Computed values

Calculations on Ti3GeC2 (P63/mmc) with r²SCAN yield an avg. Bader vol. (Ti) of 8.7 Å^3, an avg. Bader vol. (Ge) of 21.6 Å^3 and an avg. Bader vol. (C) of 12.9 Å^3.
With r2SCAN+rVV10, we obtain for BaIn2ThTe4 (P2/m) an avg. Bader vol. (Ba) of 28.7 Å^3, an avg. Bader vol. (In) of 31.6 Å^3, an avg. Bader vol. (Th) of 25.1 Å^3 and an avg. Bader vol. (Te) of 46.5 Å^3.
With r²SCAN, we obtain for Ba2WN3 (P-1) an avg. Bader vol. (Ba) of 25.5 Å^3, an avg. Bader vol. (W) of 13.9 Å^3 and an avg. Bader vol. (N) of 17.8 Å^3.
With r2SCAN+U, we obtain for RbNiVO4 (R-3) an avg. Bader vol. (Rb) of 26.1 Å^3, an avg. Bader vol. (Ni) of 8.6 Å^3, an avg. Bader vol. (V) of 7.4 Å^3 and an avg. Bader vol. (O) of 14.9 Å^3.
Calculations on Hf4Mn3Cu (Pmmm) with r²SCAN yield an avg. Bader vol. (Hf) of 16.2 Å^3, an avg. Bader vol. (Mn) of 18.3 Å^3 and an avg. Bader vol. (Cu) of 18.3 Å^3.
Calculations on BaLaAgTeS2 (Cmcm) with r2SCAN+rVV10 yield an avg. Bader vol. (Ag) of 20.8 Å^3, an avg. Bader vol. (Ba) of 28.7 Å^3, an avg. Bader vol. (La) of 21.8 Å^3, an avg. Bader vol. (Te) of 41.5 Å^3 and an avg. Bader vol. (S) of 34.4 Å^3.
With r²SCAN, we obtain for wurtzite LiCl an avg. Bader vol. (Li) of 3.6 Å^3 and an avg. Bader vol. (Cl) of 37.1 Å^3.
With r2SCAN+U, we obtain for BaV2O5 (Pmmn) an avg. Bader vol. (Ba) of 23.6 Å^3, an avg. Bader vol. (V) of 8.0 Å^3 and an avg. Bader vol. (O) of 15.3 Å^3.
Calculations on K2Sc2SnSe6 (C2/m) with r2SCAN+rVV10 yield an avg. Bader vol. (K) of 22.1 Å^3, an avg. Bader vol. (Sc) of 10.8 Å^3, an avg. Bader vol. (Sn) of 16.6 Å^3 and an avg. Bader vol. (Se) of 36.5 Å^3.
Calculations on Ni2VAl (Fm-3m) with r²SCAN yield an avg. Bader vol. (Ni) of 15.7 Å^3, an avg. Bader vol. (V) of 9.8 Å^3 and an avg. Bader vol. (Al) of 6.2 Å^3.
Calculations on Ti2AuGa (P4/mmm) with r²SCAN yield an avg. Bader vol. (Ti) of 11.4 Å^3, an avg. Bader vol. (Au) of 22.3 Å^3 and an avg. Bader vol. (Ga) of 19.9 Å^3.
Calculations on Pt5CuAg2 (I4/mmm) with r²SCAN yield an avg. Bader vol. (Pt) of 16.6 Å^3, an avg. Bader vol. (Cu) of 9.8 Å^3 and an avg. Bader vol. (Ag) of 14.7 Å^3.
With r²SCAN, we obtain for Ca2Pt3Cu (P6_3/mmc) an avg. Bader vol. (Ca) of 12.8 Å^3, an avg. Bader vol. (Pt) of 23.0 Å^3 and an avg. Bader vol. (Cu) of 13.9 Å^3.
Calculations on Ca2NiZn2 (Ibam) with r²SCAN yield an avg. Bader vol. (Ca) of 16.3 Å^3, an avg. Bader vol. (Ni) of 19.4 Å^3 and an avg. Bader vol. (Zn) of 33.2 Å^3.
With r²SCAN, we obtain for Ti2Co2Sn (R-3m) an avg. Bader vol. (Ti) of 11.0 Å^3, an avg. Bader vol. (Co) of 15.3 Å^3 and an avg. Bader vol. (Sn) of 20.1 Å^3.
With r²SCAN, we obtain for HfZrBiAs (P-3m1) an avg. Bader vol. (Hf) of 15.5 Å^3, an avg. Bader vol. (Zr) of 15.6 Å^3, an avg. Bader vol. (Bi) of 33.7 Å^3 and an avg. Bader vol. (As) of 26.3 Å^3.
With r²SCAN, we obtain for Fe6Ga2Al (C2/m) an avg. Bader vol. (Fe) of 13.0 Å^3, an avg. Bader vol. (Ga) of 13.5 Å^3 and an avg. Bader vol. (Al) of 7.9 Å^3.
With r²SCAN, we obtain for ScNi4Pt (F-43m) an avg. Bader vol. (Sc) of 9.6 Å^3, an avg. Bader vol. (Ni) of 11.6 Å^3 and an avg. Bader vol. (Pt) of 19.7 Å^3.
With r²SCAN, we obtain for MgPd2Zn2 (P4/mbm) an avg. Bader vol. (Mg) of 6.5 Å^3, an avg. Bader vol. (Pd) of 21.7 Å^3 and an avg. Bader vol. (Zn) of 13.2 Å^3.
With r²SCAN, we obtain for RhSn3 (Cmce) an avg. Bader vol. (Rh) of 19.4 Å^3 and an avg. Bader vol. (Sn) of 22.7 Å^3.
With r²SCAN, we obtain for La4AmN5 (I4) an avg. Bader vol. (La) of 20.0 Å^3, an avg. Bader vol. (Am) of 19.4 Å^3 and an avg. Bader vol. (N) of 16.5 Å^3.
With r²SCAN, we obtain for Sr2GaSn3 (Cm) an avg. Bader vol. (Sr) of 21.4 Å^3, an avg. Bader vol. (Ga) of 23.5 Å^3 and an avg. Bader vol. (Sn) of 38.1 Å^3.
With r²SCAN, we obtain for Y5Te (P4/mmm) an avg. Bader vol. (Y) of 28.3 Å^3 and an avg. Bader vol. (Te) of 37.4 Å^3.
Calculations on AgBi2PdO6 (R3) with r²SCAN yield an avg. Bader vol. (Ag) of 16.4 Å^3, an avg. Bader vol. (Bi) of 17.8 Å^3, an avg. Bader vol. (Pd) of 11.3 Å^3 and an avg. Bader vol. (O) of 12.8 Å^3.